DFT results

We ran r2SCAN on NiCu3 [Pmmm] and found that its mass per unit volume is 9.301 g/cm³, its mean nearest-neighbour distance is 2.491 angstrom, its unit cell dimension a is 2.518 angstrom, its b-axis length is 3.511 angstrom, its c lattice constant is 5.036 angstrom and its smallest separation between any nickel atom and another atom is 2.491 angstrom.
We ran PBEsol on KCs2BP2 [I4/mmm] and found that its mass per unit volume is 2.770 g/cm³, its mean nearest-neighbour distance is 2.667 angstrom, its unit cell dimension a is 5.380 angstrom, its c lattice constant is 15.64 angstrom and its mean distance between the cesium site and the 4 closest atoms is 3.433 angstrom.
When YCoGa2 [Cmcm] is calculated with r2SCAN, the mass per unit volume is 6.958 g/cm³, the mean nearest-neighbour distance is 2.548 angstrom, the unit cell dimension a is 4.003 angstrom, the b-axis length is 10.18 angstrom, the c lattice constant is 6.733 angstrom and the mean distance between the gallium site and the 12 closest atoms is 2.893 angstrom.
We ran r2SCAN on WNb<sub>3</sub>C<sub>4</sub> [P-6m2, No. 187] and found that its mass per unit volume is 9.391 g/cm³, its mean nearest-neighbour distance is 2.223 angstrom, its unit cell dimension a is 6.040 angstrom, its c lattice constant is 2.858 angstrom and its mean distance between the niobium site and the 6 closest atoms is 2.271 angstrom.